Computed values

[DFT-PBE] Ta3NbS10 (P4mm), at 1 GPa: relative volume change = -1.884 %
[DFT (r2SCAN)] Al2BN3 (P63mc), at 4 GPa: relative volume change = -1.610 %
[DFT-PBEsol] Ag₄AsF (No. 166), P = 10 GPa: relative volume change = -8.017 %
[DFT (LDA)] Al₂NP (No. 156), P = 15 GPa: relative volume change = -9.559 %